First-principles data

| crystal | space group | case | functional | remark | result |
|---|---|---|---|---|---|
| PtAg₃ | #221 | substitutional Bi impurity at the Pt site, on 1 of 8 sublattice sites | DFT-PBEsol | - | electronic density of states near the Fermi level (within about 0.4 eV) 0.287 states/eV per atom |
| Sn₃Ge₄Si₅ | #1 | neutral missing Ge atom (site 1 of 4), 24-atom supercell | DFT-PBEsol | - | electronic density of states near the Fermi level (within about 0.4 eV) 0.215 states/eV per atom |
| IrAl₅ | #140 | neutral Al self-interstitial, 24-atom supercell | DFT-HSE06 | - | electronic density of states near the Fermi level (within about 0.4 eV) 0.167 states/eV per atom |
| PtAgBi2O6 | R3 | neutral H interstitial, 30-atom cell | BLYP | doubtful: the average over energy may be far from the value at the Fermi level itself, and can even change the other way | electronic density of states near the Fermi level (within about 0.4 eV) 0.318 states/eV per atom |
| Ti₄NbMoSi₂ | #6 | - | DFT-PBEsol | - | electronic density of states near the Fermi level (within about 0.4 eV) 1.225 states/eV per atom; excess enthalpy over a mechanical mixture of P-4m2 Nb₅MoSi₂ and P-4m2 Ti₅MoSi₂ -1.756 meV atom⁻¹ |
| Ba₂CaCu₂ZnO₆ | #123 | - | DFT-r2SCAN | - | electronic density of states near the Fermi level (within about 0.4 eV) 0.120 states/eV per atom |
| Ba₂Si₃ | #63 | - | DFT-r2SCAN | - | electronic density of states near the Fermi level (within about 0.4 eV) 0.457 states/eV per atom |
| Sc5Si3 | P63/mcm | Bi substituting for Sc (8-fold site), 5% Bi | DFT-r2SCAN | - | electronic density of states near the Fermi level (within about 0.4 eV) 0.612 states/eV per atom |